Calculations on a 2D slab of W2SnTe2S2Se2 with r²SCAN (remark: doubtful) yield an E_mix (reference: W2SnS4Se2 and W2SnTe4Se2 sheets of the same type) of -16.17 meV/atom.